orthorhombic WMo<sub>3</sub>S<sub>2</sub>Te<sub>6</sub> [Imm2] by rev-vdW-DF2 → conduction-band effective mass 0.50 m_0